We ran r²SCAN shifted to the HSE06 gap on monoclinic Li3TbEr2Se6 (#12) (remark: 4f levels left out) and found that its computed absorption onset energy minus bandgap is 1.17 eV, its photon energy at which the direct absorption coefficient reaches 10 μm⁻¹ is 3.61 eV, its α at 589 nm (direct transitions only) is 0.00 per μm and its ideal solar cell efficiency η (thickness L = 0.5 μm, direct absorption) is 0.7 %.
We ran r²SCAN+rVV10 shifted to the HSE06 gap on monoclinic Sb4(P2Se6)3 (#14) and found that its computed absorption onset energy minus bandgap is 0.16 eV, its photon energy at which the direct absorption coefficient reaches 10 μm⁻¹ is 2.52 eV, its α at 589 nm (direct transitions only) is 0.061 per μm and its ideal solar cell efficiency η (thickness L = 0.5 μm, direct absorption) is 17.1 %.
We ran r²SCAN+rVV10 shifted to the HSE06 gap on Tl4SmY3S8 (R-3m) (remark: 4f levels left out) and found that its computed absorption onset energy minus bandgap is 1.22 eV, its photon energy at which the direct absorption coefficient reaches 10 μm⁻¹ is 3.75 eV, its α at 589 nm (direct transitions only) is 0.00 per μm and its ideal solar cell efficiency η (thickness L = 0.5 μm, direct absorption) is 1.8 %.
We ran r²SCAN+rVV10 shifted to the HSE06 gap on monoclinic Tl3Ce2YSe6 (#12) and found that its computed absorption onset energy minus bandgap is 0.49 eV, its photon energy at which the direct absorption coefficient reaches 10 μm⁻¹ is 4.34 eV, its α at 589 nm (direct transitions only) is 0.00 per μm and its ideal solar cell efficiency η (thickness L = 0.5 μm, direct absorption) is 6.9 %.
We ran r²SCAN shifted to the HSE06 gap on rhombohedral Ca2InRh3O8 (#160) and found that its computed absorption onset energy minus bandgap is 0.01 eV, its photon energy at which the direct absorption coefficient reaches 10 μm⁻¹ is 3.03 eV, its α at 589 nm (direct transitions only) is 2.0 per μm and its ideal solar cell efficiency η (thickness L = 0.5 μm, direct absorption) is 20.7 %.
We ran r²SCAN+rVV10 shifted to the HSE06 gap on MgGa2TeSe3 (P1) and found that its computed absorption onset energy minus bandgap is 0.12 eV, its photon energy at which the direct absorption coefficient reaches 10 μm⁻¹ is 3.27 eV, its α at 589 nm (direct transitions only) is 0.00 per μm and its ideal solar cell efficiency η (thickness L = 0.5 μm, direct absorption) is 8.1 %.
We ran r²SCAN shifted to the HSE06 gap on CdBeSe2 (Pmc21) and found that its computed absorption onset energy minus bandgap is 0.20 eV, its photon energy at which the direct absorption coefficient reaches 10 μm⁻¹ is 3.69 eV, its α at 589 nm (direct transitions only) is 0.00 per μm and its ideal solar cell efficiency η (thickness L = 0.5 μm, direct absorption) is 9.2 %.
When hexagonal MoSeS (molybdenum sulfoselenide) (#187) is calculated with r²SCAN+rVV10 shifted to the HSE06 gap, the computed absorption onset energy minus bandgap is 0.84 eV, the photon energy at which the direct absorption coefficient reaches 10 μm⁻¹ is 2.07 eV, the α at 589 nm (direct transitions only) is 13 per μm and the ideal solar cell efficiency η (thickness L = 0.5 μm, direct absorption) is 13.0 %.
We ran r²SCAN shifted to the HSE06 gap on tetragonal Au(BF4)F (#85) and found that its computed absorption onset energy minus bandgap is 0.08 eV, its photon energy at which the direct absorption coefficient reaches 10 μm⁻¹ is 2.66 eV, its α at 589 nm (direct transitions only) is 0.00 per μm and its ideal solar cell efficiency η (thickness L = 0.5 μm, direct absorption) is 9.1 %.
When monoclinic K3SmHo2Te6 (#12) is calculated with r²SCAN+rVV10 shifted to the HSE06 gap (remark: 4f levels left out), the computed absorption onset energy minus bandgap is 0.96 eV, the photon energy at which the direct absorption coefficient reaches 10 μm⁻¹ is 2.94 eV, the α at 589 nm (direct transitions only) is 0.00 per μm and the ideal solar cell efficiency η (thickness L = 0.5 μm, direct absorption) is 4.0 %.
When monoclinic ordered AgTe0.5SeS0.5 (#9) is calculated with r²SCAN+rVV10 shifted to the HSE06 gap, the computed absorption onset energy minus bandgap is 0.34 eV, the photon energy at which the direct absorption coefficient reaches 10 μm⁻¹ is 1.81 eV, the α at 589 nm (direct transitions only) is 33 per μm and the ideal solar cell efficiency η (thickness L = 0.5 μm, direct absorption) is 24.1 %.
We ran r²SCAN shifted to the HSE06 gap on hexagonal perovskite Ba3LaRu2O9 and found that its computed absorption onset energy minus bandgap is 0.28 eV, its photon energy at which the direct absorption coefficient reaches 10 μm⁻¹ is 1.97 eV, its α at 589 nm (direct transitions only) is 7.6 per μm and its ideal solar cell efficiency η (thickness L = 0.5 μm, direct absorption) is 20.0 %.